Calculated properties

| compound | space group | system | functional | result |
|---|---|---|---|---|
| Ba2Sr2Se3Te | I4/mmm | - | vdW-DF-C09 | volume 34.6 Å³/atom |
| SrCa2Au3 | P4/mmm | - | r2SCAN meta-GGA | volume 24.7 Å³/atom |
| Sc4InC2S | P-6m2 | - | MS-B86bl | density of states within about 0.4 eV of the Fermi level 0.291 states/eV per atom |
| SrRh2Zn | - | (11-20)-oriented film, thickness ≈ 11 Å, indices referred to the ordered cell | r2SCAN meta-GGA | theoretical band gap 0.00 eV |
| Zr4IrGa | P4/mcc | - | r2SCAN meta-GGA | density of states within about 0.4 eV of the Fermi level 1.132 states/eV per atom |
| Ge7Si4C | Cm | neutral Ge vacancy defect (Vac_Ge) (site 4 of 7), 36 atoms per supercell | HSE06 hybrid DFT | density of states within about 0.4 eV of the Fermi level 0.113 states/eV per atom |
| VPdS2 | P-6m2 | - | DFT (PBEsol) | bulk modulus 131 GPa |
| CrRh5 | Cm | - | PET-OMat-S (machine-learned potential) | bulk modulus 251 GPa |